[r²SCAN] ordered Pt₃In₀.₅Al₀.₅ in No. 123: formation energy = -0.58 eV/atom
[r²SCAN] Ba₃Mo₂N₂O₆ in No. 166: avg. Bader charge (Ba) = 1.62 e, avg. Bader charge (Mo) = 2.44 e, avg. Bader charge (O) = -1.20 e, avg. Bader charge (N) = -1.26 e
[r²SCAN] BiLiPd₆ in No. 123: Pd–Pd nearest-neighbor distance = 2.73 Å, nearest-neighbour bond length d(Li–Pd) = 2.79 Å, nearest-neighbour bond length d(Pd–Bi) = 2.80 Å
[r²SCAN] CoTa in No. 62: absolute value of eQV_zz/h at the cobalt nucleus = 56.4 MHz, maximum cobalt nuclear quadrupole resonance (NQR) frequency = 11.9 MHz
[r²SCAN] Ni₂RhSr in No. 59: formation energy = -0.08 eV/atom
[r²SCAN] MgPd5Bi in P4/mmm: DOS at the Fermi level (SOC included) = 0.38 per eV per atom
[r²SCAN] SnTeZr in No. 129: imaginary part of the interband dielectric function at 0.5 eV = 5.7, imaginary part of the interband dielectric function at 0.75 eV = 4.4, imaginary part of the interband dielectric function at 1 eV = 7.8, imaginary part of the interband dielectric function at 1.25 eV = 14, imaginary part of the interband dielectric function at 1.5 eV = 20, imaginary part of the interband dielectric function at 2 eV = 19
[r²SCAN] Ba2Rh2Si in C2/c: avg. Bader charge (Ba) = 1.11 e, avg. Bader charge (Rh) = -1.23 e, avg. Bader charge (Si) = 0.24 e
[r²SCAN shifted to the HSE06 gap] B₄F₂Gd₄O₁₁ in No. 15: photon energy hν at the 1 per micron onset of direct absorption = 7.25 eV, calculated excess of the optical onset over the energy gap = 0.16 eV, photon energy hν at the 10 per micron onset of direct absorption = 7.48 eV, direct-transition absorption coefficient α(589 nm) = 0.00 per μm, ideal solar cell efficiency η (thickness L = 0.5 μm, direct absorption) = 0.0 %
[r²SCAN+rVV10] Cs2CeNp2Se6 in C2/m: electron effective mass along a = 1.1 mₑ, electron mass parallel to the b-axis = 1.4 mₑ
[r²SCAN] NiPPt in No. 11: volume = 13.6 Å³/atom
[r²SCAN] BMgPd₂Rh in No. 123: plasma frequency ω_p = 1.38 eV, r.m.s. Fermi speed = 5.10 ×10⁵ m/s, figure of merit ρ_0λ = 146 ×10⁻¹⁶ Ω m², lowest free-carrier plasma energy = 1.35 eV, maximum plasma frequency = 1.42 eV, figure of merit ρλ along the optimal transport axis = 121 ×10⁻¹⁶ Ω m²